DFT results

gaseous SiMe2(dmae), name: (2-dimethylaminoethoxo)dimethylsilicon by ωB97M-V//ωB97X-D3(BJ) (remark: not checked against measurements) → EA_adiab 1.04 eV